(101) face of alpha-cristobalite SiO₂ carrying 4.9 hydroxyls per square nanometre as single silanols, Sb atom (in C6H18SbSi2Sn; bonded to 2 Si and Sn) of the adsorbed product of the step O-SnCl* + Sb(SiMe3)3 → O-Sn(Sb(SiMe3)2)* + SiMe3Cl (earlier: SnCl2 binds at O-H and loses Cl as HCl), surface coverage 0.61 nm⁻²
functional: r2SCAN ΔSCF on r2SCAN+rVV10 geometries
remark: not checked against measurements; the product may have lower forms
core-level Sb 3d5/2 binding-energy shift (relative to Sb bonded to 3 Si in gaseous Sb(SiMe3)3): -0.36 eV
initial-state part of the Sb 3d5/2 shift (relative to Sb bonded to 3 Si in gaseous Sb(SiMe3)3): 0.38 eV
final-state (screening) part of the Sb 3d5/2 shift (relative to Sb bonded to 3 Si in gaseous Sb(SiMe3)3): -0.74 eV